Computed values

Ni on Ga's site in wurtzite GaN (space group P63mc) (net spin 3 μB at charge 0 and 2 μB at charge -1) was studied in HISS + one-dimensional multiphonon theory with HSE06 coupling (remark: from an extrapolated curve; other routes probably dominate; such values missed their lab check badly, and real capture can be far faster), where its direct multiphonon hole capture cross-section at room temperature, charge state -1 equals 2.2e-17 cm².
Interstitial As in diamond cubic Si (space group Fd-3m) (net spin 0 μB at charge +3 and 1 μB at charge +2) was studied in DD-r²SCAN + one-dimensional multiphonon theory with HSE06 coupling (remark: the same atoms are lower as another defect; it has rearranged away from the named sites; one charge is never the lowest (negative U); the carrier changes its orbital on the way; one vibration describes it poorly; such values missed their lab check badly, and real capture can be far faster), where its direct multiphonon hole capture cross-section at room temperature, charge state +2 equals 3.5e-19 cm².
Within DD-r²SCAN + one-dimensional multiphonon theory with HSE06 coupling, Ba substituting for Hf (Ba_Hf) in monoclinic HfO₂ (space group P2₁/c) (total magnetic moment 0 μB for q = 0 and 1 μB for q = -1) (remark: one charge is never the lowest (negative U); the host also self-traps holes; from an extrapolated curve; other routes probably dominate; such values missed their lab check badly, and real capture can be far faster) is found to have a direct multiphonon hole capture cross-section at room temperature, charge state -1 of 3e-15 cm².
Hf on In's site next to a vacancy of O in InGaZnO4 (space group P2/m) (with its cations ordered, on the In site with 6 O neighbours at a mean 2.19 Å and the O site with 3 In + 1 Zn neighbours at a mean 2.12 Å, net spin 1 μB at charge +2 and 0 μB at charge +1, in a metastable form at charge +2) was studied in r²SCAN + one-dimensional multiphonon theory with HSE06 coupling (remark: one charge is never the lowest (negative U); the pair isn't bound at some charges; one vibration describes it poorly; near or past the s-wave limit, so it only shows fast capture; such values missed their lab check badly, and real capture can be far faster), where its direct nonradiative multiphonon electron capture cross section at room temperature, initial charge state +2 equals 1.8e-12 cm².